Simulation summary

- α-tantalum, substitutional manganese ($\mathrm{Mn_{Ta}}$), dopant: Mn, 12.5%: DFT-PBE lattice constant a 3.260 Å, mean distance from the doped site to its 8 nearest neighbours 2.823 Å, change in volume per atom -4.952 %
- monoclinic ordered ZnS$_{0.25}$Se$_{0.25}$Te$_{0.5}$ (space group No. 8): DFT-PBE lattice constant a 13.78 Å, lattice constant b 4.168 Å, lattice constant c 7.202 Å